First-principles data

| Crystal | Symmetry | System | Theory | Remark | Result |
|---|---|---|---|---|---|
| NbMoN2 | P-6m2 | (11-20) face, 4.4 Å thin film | PW91 | doubtful: it includes the strain energy of another functional's geometry | surface energy σ 1.98 J/m2 |
| titanium disilicide (TiSi2) | - | (100) slab, about 7 Å thick, with hafnium in place of the outermost titanium | WC | - | density of electronic states g(E) within roughly 0.2 eV on either side of the Fermi level 0.660 states/eV per atom |
| rock-salt TaC | Fm-3m | (110) surface, 11.0 Å film | PBEsol | - | mean nearest-neighbor separation 2.174 Å; extent of the slab's atomic coordinates along the surface normal 9.473 Å; minimum atomic pair distance r_min 2.091 Å |
| CaZn2Sb2 | P-3m1 | (10-11) surface, 6.9 Å film | r2SCAN | - | conduction band minimum below the vacuum level 3.61 eV |
| TiNbO4 | - | (100) slab, film thickness ca. 10 Å, Miller indices {110} in the underlying tetragonal lattice, S substitution at the outermost O positions | RPBE | - | net magnetic moment μ 0.07 Bohr magnetons per atom |
| Li2TaNbO6 | R3 | neutral Nb vacancy, 40-atom cell | PBE | - | total spin moment m_s of the cell 5 μB; maximum site-projected spin moment 0.815 μB |
| In6P2As3Sb | Cm | - | PBE | - | bulk modulus 49 GPa |
| ordered GeS0.5Te0.5 | Cm | neutral interstitial Ge (Ge_i), 36 atoms per supercell | PBEsol | - | computed highest occupied to lowest unoccupied eigenvalue gap 0.000 eV |